According to PET-MAD-S 1.6 (machine-learned potential), Ta4V3 intermetallic (P6/mmm) has a formation energy of -0.04 eV per atom.

At the DFT-LDA level, hafnium titanium phosphide (Hf3TiP4) (P3m1) (remark: doubtful: it includes the strain energy of another functional's geometry) shows a formation energy of -1.36 eV per atom.

According to PET-OMat-S (machine-learned potential), HgCdSSe (P3m1) has a formation energy of -0.37 eV per atom.

At the hybrid DFT (HSE06) level, TaMo15 (Pm-3m) shows a formation energy of -0.04 eV per atom.

According to hybrid DFT (HSE06), lead mercury zinc selenide (PbHg2ZnSe4) (R3m) has a formation energy of -0.43 eV per atom.

According to DFT-LDA, Ca5Tl4Sn (P4/mmm) (remark: doubtful: it includes the strain energy of another functional's geometry) has a formation energy of -0.58 eV per atom.

According to DFT-LDA, NbNi3Ge2 (P63/mmc) (remark: doubtful: it includes the strain energy of another functional's geometry) has a formation energy of -0.41 eV per atom.

According to SCAN, aluminum lutetium oxide (AlLuO3) (R-3c) has a formation energy of -3.41 eV per atom.

According to DFT (r2SCAN), IrTa2Ge2 (C2/m) has a formation energy of -0.26 eV per atom.

At the DFT (PBEsol) level, Mn3CoNi4 (I4/mmm) shows a formation energy of 0.01 eV per atom.

At the DFT (PBEsol) level, tungsten tantalum molybdenum carbide (WTa2Mo2C5) (R3m) shows a formation energy of -0.19 eV per atom.

At the optPBE-vdW level, CoAg2Sn4 intermetallic (C2/m) shows a formation energy of 0.01 eV per atom.

At the SOGGA11 level, Zr2Fe2Cu intermetallic (C2/c) (remark: doubtful: it includes the strain energy of another functional's geometry) shows a formation energy of -0.15 eV per atom.

At the r2SCAN+D3(BJ) level, lithium thallium oxide (LiTlO) (C2/m) shows a formation energy of -1.27 eV per atom.

At the hybrid DFT (HSE06) level, Cs2Cu2HfSe4 (P1) shows a formation energy of -1.06 eV per atom.

According to r2SCAN+rVV10, Zr3Ni4 intermetallic (I4/mmm) has a formation energy of -0.26 eV per atom.

According to DFT (r2SCAN), ScFeSb (P63mc) (remark: doubtful: it includes the strain energy of another functional's geometry) has a formation energy of -0.45 eV per atom.

According to SevenNet-l3i5 (machine-learned potential), magnesium copper oxide (MgCu7O8) (Cm) (remark: doubtful: it relaxed to a cell whose proportions differ from the given one's by over 8%) has a formation energy of -0.67 eV per atom.

At the MS-PBEl level, gold cadmium arsenide (Au6CdAs) (Pmm2) shows a formation energy of -0.02 eV per atom.

At the optB88-vdW level, hafnium zirconium titanium germanide (HfZrTi6Ge4) (Amm2) (remark: doubtful: it includes the strain energy of another functional's geometry) shows a formation energy of -0.58 eV per atom.

According to mBEEF, YTiCu6 intermetallic (Pmm2) (remark: doubtful: it includes the strain energy of another functional's geometry) has a formation energy of -0.15 eV per atom.

At the MACE-MPA-0 (machine-learned potential) level, TaNb2W4Ti intermetallic (R-3m) shows a formation energy of -0.05 eV per atom.

At the DFT-LDA level, hafnium tantalum nitride (Hf3Ta4N7) (C2/m) (remark: doubtful: it includes the strain energy of another functional's geometry) shows a formation energy of -1.69 eV per atom.

According to r2SCAN+rVV10, CoNiW2P4 (P-3m1) (remark: doubtful: it includes the strain energy of another functional's geometry) has a formation energy of -0.52 eV per atom.

According to hybrid DFT (HSE06), Ru2As3P (Pm) has a formation energy of -0.66 eV per atom.

At the MACE-MPA-0 (machine-learned potential) level, Be2AlGaSi2N6 (P1) shows a formation energy of -1.16 eV per atom.

At the SevenNet-l3i5 (machine-learned potential) level, yttrium indium aluminum nitride (YIn3AlN5) (Imm2) shows a formation energy of -0.46 eV per atom.

According to hybrid DFT (HSE06), molybdenum arsenide (MoAs) (Cmcm) has a formation energy of -0.20 eV per atom.

At the SOGGA level, CaTl2Se2O8 (R-3m) shows a formation energy of -1.23 eV per atom.

At the r2SCAN+rVV10 level, palladium platinum tin sulfide (PdPtSn2S6) (Cm) shows a formation energy of -0.48 eV per atom.

At the PET-OMat-S (machine-learned potential) level, Ni3Zn2PtCu9 intermetallic (Cm) shows a formation energy of -0.08 eV per atom.

At the DFT (r2SCAN) level, Ga2Al2AsSb3 (Fmm2) (Amm2-ordered) shows a formation energy of -0.30 eV per atom.